loss of one H atom from adsorbed HCOOH to the Rh(111) surface, leaving HCOO* and H*, at a chlorine precoverage of 6.0 atoms per nm², 1.01 nm² of surface per periodic cell
functional: harmonic transition-state theory on r2SCAN+rVV10//rev-vdW-DF2
remark: the same calculation in rev-vdW-DF2 missed its lab check on clean surfaces' barriers; any barrier to entering the layer is left out; the slab's lower magnetic state isn't used
log10 of the reactive sticking probability at 300 °C, assuming no blocking by the layer: -0.3

the reaction Ru(EtCp)(dmpd)* → Ru(cyclo[C(CHCH3)CHCHCHCH])(dmpd)* + H* on Ru(0001) precovered with 5.0 H per nm², 1.59 nm² cell, dmpd: 2,4-dimethylpentadienyl
functional: harmonic transition-state theory on r2SCAN+rVV10//rev-vdW-DF2
remark: the same calculation in rev-vdW-DF2 missed its lab check on clean surfaces' barriers; the search may have missed a lower arrangement of the layer; any barrier to entering the layer is left out; may be too fast, as any rise to the separated fragments isn't counted
log10 of the reactive sticking probability at 300 °C, assuming no blocking by the layer: 0.0

loss of one H atom from adsorbed Si2H6 to the Mo(110) surface, leaving SiH3SiH2* and H*, at a fluorine precoverage of 10.7 atoms per nm², 1.12 nm² of surface per periodic cell
functional: harmonic transition-state theory on optB88-vdW//rev-vdW-DF2
remark: the same calculation in rev-vdW-DF2 missed its lab check on clean surfaces' barriers; the layer has a lower arrangement that the search missed; any barrier to entering the layer is left out
log10 of the reactive sticking probability at 300 °C, assuming no blocking by the layer: 0.0

dissociation of adsorbed N2H4 into adsorbed NH2NH and H on NH-precovered Ir(111) (3.9 NH per nm²), 1.03 nm² of surface per periodic cell
functional: harmonic transition-state theory on RPBE//rev-vdW-DF2
remark: the layer has a lower arrangement that the search missed; the search may have missed a lower arrangement of the layer; any barrier to entering the layer is left out
log10 of the reactive sticking probability at 300 °C, assuming no blocking by the layer: -8.2